Simulation summary

We ran G0W0 from r2SCAN on LiSi2N3 in Pbcn and found that its theoretical least direct gap by G0W0 with spin-orbit coupling is 7.59 eV and its theoretical excess of the least direct gap over the band gap by G0W0 with spin-orbit coupling is 0.35 eV.
When SrMn(CO3)2 in P312 is calculated with r2SCAN+U, the density is 3.53 g/cm³.
When Mn3Zn in No. 123 is calculated with r²SCAN, the volume is 14.5 Å³/atom.
When CdZnS2 in No. 26 is calculated with HSE06, the theoretical band gap is 2.60 eV.
When ZnGa2SiO6 in No. 63 is calculated with r²SCAN, the formation energy is -2.28 eV/atom.
We ran r2SCAN+U+rVV10 on V2WO7 in No. 8 and found that its density is 5.38 g/cm³. As measured, V2WO7 (monoclinic, C2) has a density of 5.41 g/cm³ (directly measured, not X-ray).
We ran r2SCAN+U on Sr3MnO5 in No. 129 and found that its largest atomic moment is 2.53 μB, its magnetisation is 0.00 T and its lead of parallel spins over the best other order is -64 meV per magnetic atom.
We ran AFQMC on cohesion (against r2SCAN) on BeMoO4 in I-4 and found that its correction by AFQMC to the cohesive energy is -0.08 eV per atom.
When the Sc6Ni8Ir8Si7 (311) surface in No. 225 (spin-unpolarized) is calculated with r²SCAN, the surface energy is 1.92 J/m2.
When Ti2AuZnSb3 in No. 8 is calculated with r²SCAN, the magnetic moment is 0.00 μB/atom.
When the (01-12) surface of MgBe8C3N2 in P-3m1 is calculated with r²SCAN, the ionization potential is 3.34 eV.
We ran r²SCAN on the (102) surface of MgHgZn2S4 in I-4 and found that its surface energy is 0.49 J/m2.